surface reaction MoO$_2$Cl$_2$(ads) + SiCl$_3$(ads) → MoO$_2$Cl(ads) + SiCl$_4$(ads) on Si-terminated tetragonal MoSi$_2$(112) | optB88-vdW//rev-vdW-DF2 (remark: the same calculation in rev-vdW-DF2 missed its lab check; further bonds break past the saddle) | transition-state energy relative to the separately adsorbed reactants: 1.60 eV
elementary step CH$_3$* + O* → CH$_2$* + OH* on Mo(110) | optB88-vdW//rev-vdW-DF2 (remark: the same calculation in rev-vdW-DF2 missed its lab check) | transition-state energy relative to the separately adsorbed reactants: 1.45 eV
elementary step CHCHCHCHCC* + O* → CCHCHCHCC* + OH* on Cu(111) | r²SCAN+rVV10//rev-vdW-DF2 (remark: the same calculation in rev-vdW-DF2 missed its lab check) | transition-state energy relative to the separately adsorbed reactants: 0.97 eV
elementary step Rh(CH$_2$CHCH$_2$)$_3$* + H* → Rh(CH$_2$CHCH$_2$)$_2$* + CH$_3$CHCH$_2$* on Rh(211) | RPBE//rev-vdW-DF2 (remark: the saddle is only one stage's, and another may be higher; DFT didn't follow the whole path) | transition-state energy relative to the separately adsorbed reactants: 1.27 eV
the reaction Ir(EtCp)(cod)* + O* → Ir(cod)* + cyclo[C(CH2CH3)(O)CHCHCHCH]* on Ir(111), cod: 1,5-cyclooctadiene | optB88-vdW//rev-vdW-DF2 (remark: the same calculation in rev-vdW-DF2 missed its lab check; DFT didn't follow the whole path) | transition-state energy relative to the separately adsorbed reactants: 0.58 eV
elementary step CH$_2$CCHC* + O* → CHCCHC* + OH* on Ru(0001) | r²SCAN+rVV10//rev-vdW-DF2 (remark: the same calculation in rev-vdW-DF2 missed its lab check) | transition-state energy relative to the separately adsorbed reactants: 1.60 eV
NH$_3$(a) + I(a) → NH$_2$(a) + HI(a) on TaSi$_2$(10$\bar{1}$2) (Si-terminated) | RPBE//rev-vdW-DF2 (remark: the surface itself rearranges) | transition-state energy relative to the separately adsorbed reactants: 1.45 eV